First-principles data

non-crystalline SiO2 with 4.1 surface OH groups per square nanometer, reaction O-H* + RuO4 → O-RuO3(OH)* at a full inhibitor layer of (dimethylamino)trimethylsilane (bound by SiMe3(NMe2) + H* → SiC3H9* + C2H7N; 2.8 per nm²), less one molecule per cell,, 1.45 nm² cell, gas at 10 Pa by transition-state theory on optB88-vdW//r2SCAN+rVV10 (remark: not checked against measurements; one patch of a glass that a learned potential made; the slab has a lower form; with estimated vibrations) -> lg(k/s⁻¹) for the reaction starting from the adsorbed state, 250 °C -2.0
non-crystalline HfO2 with 6.7 surface OH groups per square nanometer, reaction O-H* + HfCp2Cl2 → O-Hf(C5H5)Cl2* + CpH (HfCp2Cl2 = dichlorobis(cyclopentadienyl)hafnium) at a full inhibitor layer of (dimethylamino)trimethylsilane (bound by SiMe3(NMe2) + H* → SiC3H9* + C2H7N; 2.5 per nm²), less one molecule per cell,, 1.19 nm² cell, gas at 10 Pa by transition-state theory on ωB97M-V//r2SCAN+rVV10 (remark: not checked against measurements; from a constrained structure, not a true saddle; one patch of a glass that a learned potential made; with estimated vibrations) -> lg(k/s⁻¹) for the reaction starting from the adsorbed state, 250 °C -12.3
clean Ru(0001) surface, reaction Ru(C6H6)(chd) → C12H13Ru* + H* (by C-H scission; Ru(C6H6)(chd) = (benzene)(1,3-cyclohexadiene)ruthenium) at a full inhibitor layer of acetic acid (bound by AcOH → C2H3O2* + ½ H2; 7.6 per nm²), 1.57 nm² cell, gas at 10 Pa by transition-state theory on rev-vdW-DF2//r2SCAN+rVV10 (remark: not checked against measurements; from a constrained structure, not a true saddle; the inhibitors move aside, over an unknown barrier; with estimated vibrations) -> lg(k/s⁻¹) for the reaction starting from the adsorbed state, 250 °C -52.5
clean W(110) surface, reaction [C5H4N]* + Mo(PhEt)2 → [C5H4N]Mo(PhEt)* + PhEt (Mo(PhEt)2 = bis(ethylbenzene)molybdenum) at a full inhibitor layer of pyridine (bound by pyridine → C5H4N* + ½ H2; 4.7 per nm²), 1.48 nm² cell, gas at 10 Pa by transition-state theory on optB88-vdW//r2SCAN+rVV10 (remark: not checked against measurements; from a constrained structure, not a true saddle; with estimated vibrations) -> lg(k/s⁻¹) for the reaction starting from the adsorbed state, 250 °C -35.8
non-crystalline Si3N4 with 4.3 surface NH2 and 4.3 surface NH per square nanometer, reaction N-H* + Ru(tmm)(CO)3 → N-Ru(CO)3(tmm·H)* (Ru(tmm)(CO)3 = tricarbonyl(trimethylenemethane)ruthenium) at a full inhibitor layer of methanesulfonic acid (bound by MeSO3H + NH2* → CH3SO3* + NH3; 3.4 per nm²), less one molecule per cell,, 1.16 nm² cell, gas at 10 Pa by transition-state theory on ωB97M-V//r2SCAN+rVV10 (remark: not checked against measurements; its edge-sharing tetrahedra may be unusually reactive; one patch of a glass that a learned potential made; the slab has a lower form; with estimated vibrations) -> lg(k/s⁻¹) for the reaction starting from the adsorbed state, 250 °C -6.2
non-crystalline Al2O3 with 7.2 surface OH groups per square nanometer, reaction tBuCOOH → O2CtBu* + H* (by O-H scission; tBuCOOH = pivalic acid), 1.11 nm² cell, gas at 10 Pa by transition-state theory on HSE06-D3(BJ)//r2SCAN+rVV10 (remark: r2SCAN+rVV10 missed its lab check on sticking probabilities; includes a surface proton's move; one patch of a glass that a learned potential made; the slab has a lower form; with estimated vibrations) -> lg(k/s⁻¹) for the reaction starting from the adsorbed state, 250 °C 9.1
clean Cu(111) surface, reaction HfCp(NMe2)3 → Hf(C5H5)(NMe2)2* + NMe2* (HfCp(NMe2)3 = (cyclopentadienyl)tris(dimethylamido)hafnium) at a full inhibitor layer of benzenethiol (bound by PhSH → C6H5S* + ½ H2; 5.4 per nm²), less one molecule per cell,, 1.48 nm² cell, gas at 10 Pa by transition-state theory on rev-vdW-DF2//r2SCAN+rVV10 (remark: not checked against measurements; a surface atom is drawn up, over an unknown barrier; from a constrained structure, not a true saddle; the inhibitors move aside, over an unknown barrier; with estimated vibrations) -> lg(k/s⁻¹) for the reaction starting from the adsorbed state, 250 °C -24.9
non-crystalline Ta2O5 with 4.7 surface OH groups per square nanometer, reaction O-H* + MoO2Cl2 → O-MoOCl2(OH)*, 1.27 nm² cell, gas at 10 Pa by transition-state theory on rev-vdW-DF2//r2SCAN+rVV10 (remark: this method missed its lab check on sticking probabilities; a lower path may exist; a proton moves first, over the path's highest saddle; includes a surface proton's move; one patch of a glass that a learned potential made; other bonds change too; the slab has a lower form) -> lg(k/s⁻¹) for the reaction starting from the adsorbed state, 250 °C 12.6
amorphous WO3 with 4.1 × 10¹⁴ OH/cm² (model of W native oxide), reaction Ru(tmm)(CO)3 → Ru(tmm)(CO)2* + CO (Ru(tmm)(CO)3 = tricarbonyl(trimethylenemethane)ruthenium) at a full inhibitor layer of butylphosphonic acid (bound by BuPO3H2 + OH* → PC4H10O3* + H2O; 1.4 per nm²), less one molecule per cell,, 1.46 nm² cell, gas at 10 Pa by transition-state theory on HSE06-D3(BJ)//r2SCAN+rVV10 (remark: not checked against measurements; an unconfirmed saddle; one patch of a glass that a learned potential made; with estimated vibrations) -> lg(k/s⁻¹) for the reaction starting from the adsorbed state, 250 °C -2.9
TiN(111) covered by a complete O layer continuing the N sublattice, with H on one third of the O atoms, reaction O-[C5H13O2Si]* + MoCl5 → O-MoCl4* + [C5H13O2Si]Cl at a full inhibitor layer of trimethoxy(propyl)silane (bound by Si(nPr)(OMe)3 + H* → SiC5H13O2* + CH4O; 1.8 per nm²), 1.62 nm² cell, gas at 10 Pa by transition-state theory on rev-vdW-DF2//r2SCAN+rVV10 (remark: not checked against measurements; each molecule is taken to wait as the bound ion; the adsorbed precursor is ionized, so this holds only at about one per cell; with estimated vibrations) -> lg(k/s⁻¹) for the reaction starting from the adsorbed state, 400 °C -4.3